First-principles data

SevenNet-l3i5 (machine-learned potential) predicts that Ga6P2As3Sb [Cm, monoclinic] (+4.5% shear strain between [100] and [010]) has a strain energy of 3.915 meV per atom and a tangential stress of 1.191 GPa.
PET-OMAD-S (machine-learned potential) gives Zr2InS3 [P-3m1] (-0.8% biaxial strain in the (10-10) plane) a strain energy of 0.569 meV per atom and a half-trace of the in-plane stress tensor (compression negative) of -0.599 GPa.
MACE-MPA-0+D3(BJ) (machine-learned potential) gives ordered HfS0.25Se1.75 [Cm, monoclinic] (+2.4% biaxial strain in the (100) plane, other dimensions held) a strain energy of 10.72 meV per atom and a half-trace of the in-plane stress tensor (compression negative) of 2.879 GPa.
rigid-ion Morse (force field) gives ordered Sn0.5Si0.5O2 [F222, orthorhombic] (-3% biaxial strain in the (001) plane, other dimensions held) a strain energy of 16.71 meV per atom and a half-trace of the in-plane stress tensor (compression negative) of -5.120 GPa.
PBEsol gives AgBiOTe [P4/nmm, tetragonal] (+1.12% shear strain between [100] and [001]) a strain energy of 0.286 meV per atom and a tangential stress of 0.399 GPa.
MACE-MPA-0+D3(BJ) (machine-learned potential) gives LaY2LuO6 [Pm, monoclinic] (+6.75% shear strain between [001] and [010]) a strain energy of 10.12 meV per atom and a tangential stress of 3.418 GPa.
PET-OMAD-S (machine-learned potential) predicts that 15R-ZnS [R3m] (-3% biaxial strain in the (0001) plane) has a strain energy of 17.73 meV per atom and a half-trace of the in-plane stress tensor (compression negative) of -5.030 GPa.
PET-OMAD-S (machine-learned potential) predicts that 4H-SiC (+1.6% biaxial strain in the (11-20) plane, other dimensions held) has a strain energy of 8.846 meV per atom and a half-trace of the in-plane stress tensor (compression negative) of 8.312 GPa.
PBEsol predicts that wurtzite LiF [P63mc, hexagonal] (-1% biaxial strain in the (11-20) plane) has a strain energy of 0.699 meV per atom and a half-trace of the in-plane stress tensor (compression negative) of -0.652 GPa.
PBEsol gives ordered MgSn0.5Si0.5N2 [I-4, tetragonal] (-1.5% biaxial strain in the (100) plane) a strain energy of 3.914 meV per atom and a half-trace of the in-plane stress tensor (compression negative) of -3.459 GPa.
HSE06 predicts that ordered Sc0.25Al0.25In0.5N [P2/m, monoclinic] (-1% biaxial strain in the (001) plane) (remark: doubtful: it includes the strain energy of another functional's geometry) has a strain energy of -3.556 meV per atom.
PBE gives Cu2ZnGeTe4 [I-42m, tetragonal] (+2% biaxial strain in the (100) plane) a strain energy of 4.167 meV per atom and a half-trace of the in-plane stress tensor (compression negative) of 1.190 GPa.